We ran HSE06 at r²SCAN's lattice on a defect pair of a H interstitial defect and a substitutional Au atom in diamond cubic silicon (charge 0, Cs symmetry) (remark: the ground state's spin is unsure) and found that its d(H–Si) at the defect (64-atom host supercell, 1 k-point) is 1.671 angstrom.